First-principles data

compound	symmetry	system	functional	remark	substitutional energy [eV]
Ag3BiSe4	I-42m	Hg substituting for Ag (site 1 of 2), 1 in 12	r2SCAN meta-GGA	-	-0.38
tetragonal Co2AuTe4	#141	Br(Te) center, 1 in every 16 substituted	PET-MAD-S 1.6 (machine-learned potential)	-	0.17
orthorhombic Cu2CdSiSe4	#31	Nb(Cd) center, 1 in every 4 substituted	GGA-PBEsol	-	2.12
tetragonal Cu2HgSnTe4	#121	Ge(Sn) center, 1 in every 4 substituted	HSE06 hybrid DFT	doubtful: it includes the strain energy of another functional's geometry	0.41
L12 Ni3Al	-	Au(Ni) center, 1 in every 24 substituted	r2SCAN meta-GGA	-	0.55
CeNi2Al3	P6/mmm	Sr substituting for Ce, 1 in 6	GGA-PBEsol	-	1.22
InGaAsSb	P2221	Se substituting for Sb, 1 in 8	DFT-LDA	doubtful: it includes the strain energy of another functional's geometry	-0.39
orthorhombic TiTa2Mo	#71	W(Ta) center, 1 in every 18 substituted	r2SCAN meta-GGA	-	-0.10
Mo3VSe8	P-6m2	Cr substituting for Mo (site 2 of 2), 1 in 9	DFT-LDA	doubtful: it includes the strain energy of another functional's geometry	0.82
rhombohedral MnFeBr4	#166	Te(Br) center (next to 3 Mn), 1 in every 16 substituted	DFT-LDA	doubtful: it includes the strain energy of another functional's geometry	2.27
Pt2Te3	C2/m	Ge substituting for Pt (next to 3 Pt and 3 Te), 1 in 12	r2SCAN meta-GGA	-	1.36
monoclinic Fe2TiO5	#15	Ni(Fe) center, 1 in every 8 substituted	r2SCAN meta-GGA	-	2.03
trigonal HgZn5Se3Te3	#156	P(Se) center (site 2 of 3), 1 in every 12 substituted	HSE06 hybrid DFT	-	2.35
rhombohedral La2Rh3Ni	#166	Co(Rh) center, 1 in every 12 substituted	r2SCAN meta-GGA	-	1.43
orthorhombic KNbO3	-	W(Nb) center, 1 in every 6 substituted	GGA-PBEsol	-	1.75
tetragonal Ru2Ge3	-	Ti(Ru) center (site 1 of 3), 1 in every 16 substituted	SevenNet-l3i5+D3(BJ) (machine-learned potential)	-	0.03
hexagonal NbSe2	#194	Si(Se) center (site 2 of 2), 1 in every 32 substituted	r2SCAN+rVV10+SOC	doubtful	2.63
trigonal GaAl5P6	#157	Si(P) center (site 2 of 3), 1 in every 18 substituted	MACE-MPA-0 (machine-learned potential)	-	1.98
sphalerite-type CdSe	-	Bi(Cd) center, 1 in every 16 substituted	r2SCAN+D4	doubtful: it includes the strain energy of another functional's geometry	2.46
tetragonal ordered Sr0.5Ca0.5MoO4	#119	Ta(Mo) center (site 1 of 2), 1 in every 8 substituted	r2SCAN meta-GGA	-	0.49
triclinic Ge2SnTe4	#2	Sb(Ge) center, 1 in every 10 substituted	DFT-LDA	doubtful: it includes the strain energy of another functional's geometry	-0.03
orthorhombic ordered Ge0.5Si0.5O2	#65	S(O) center (next to 2 Ge and 1 Si), 1 in every 32 substituted	r2SCAN+rVV10	-	6.64
rhombohedral HgZn2S3	#146	Te(S) center (site 2 of 4), 1 in every 24 substituted	r2SCAN meta-GGA	-	0.79
cubic ZnO	#216	H(O) center, 1 in every 16 substituted	MACE-MPA-0+D3(BJ) (machine-learned potential)	-	3.76